Calculated properties

Formula; Space group; System; Functional; Result
Ti5Si3; P63/mcm; -; linear response in r2SCAN; electron-phonon coupling constant λ 0.26
MgCdZn2Se4; I-42m; -; DFT (r2SCAN); κ_L along the highest-κ direction at 300 K (r2SCAN, BTE) 7.63 W m⁻¹ K⁻¹
scandium gallium arsenide Sc2GaAs; Cmcm; -; DFT (r2SCAN); "r2SCAN resistivity of a square wire of width 8 nm at 300 K, including any spin-orbit correction 42.4 micro-ohm cm; electron transport relaxation time τ_tr at 300 K (Drude model, r2SCAN, incl. any SOC correction) 17.3 fs; electrical resistivity due to phonon scattering at 77 K in the Ziman approximation, using r2SCAN with any correction for spin-orbit interaction 4.49 micro-ohm cm; r2SCAN plasma energy including any spin-orbit correction 2.85 eV; r2SCAN phonon-limited temperature coefficient of resistivity α at 300 K with any correction for spin-orbit coupling 0.373 % per K; electrical resistivity anisotropy ratio (max/min) 4.49"
manganese platinum antimonide Mn2Pt9Sb; P4/mmm; -; DFT (r2SCAN); "rigidity modulus 66 GPa; Young's modulus (Y) 180 GPa"
RePO5; C2/c; -; DFT (r2SCAN); formation energy from the elements -2.01 eV per atom
Cd2Sn2Sb3P; C2; (31-1) surface; DFT (r2SCAN); E_surf 0.44 J m-2
inverse spinel magnesium orthostannate; Imma; -; hybrid DFT (HSE06); calculated bandgap 4.48 eV
TiV2C; Cmmm; -; DFT (r2SCAN); formation energy from the elements -0.43 eV per atom